{"compound": "P substituting for Cu at the coincidence interface of Al-terminated θ-CuAl2(001) with TiN(001)", "system": "one solute per 0.72 nm² of interface, lattice-matched at 1:4 surface cells with a 0° twist, mismatch strain of 0.3% and 0.3% taken up by TiN", "method": "DFT (r2SCAN)", "remark": "not checked against measurements; an idealized interface, with no sites tried inside the TiN", "free-surface segregation energy from a substitutional site in bulk CuAl2 (negative if bound) (solute on the TiN fracture surface) [eV]": 0.08}
{"compound": "S substituting for Cu at the coincidence interface of Al-terminated θ-CuAl2(001) with Ti(0001)", "system": "one solute atom per 1.08 nm², matched at 3:15 surface cells, rotated by 15°, Ti strained by 0.1% and -3.6%", "method": "DFT (r2SCAN)", "remark": "not checked against measurements; an idealized interface, with no sites tried inside the Ti; the partner has distorted; the host has moments that may be an artifact; the interface was relaxed in a higher electronic state; the conductor would break within itself first", "free-surface segregation energy from a substitutional site in bulk CuAl2 (negative if bound) (solute on the CuAl2 fracture surface) [eV]": -2.40}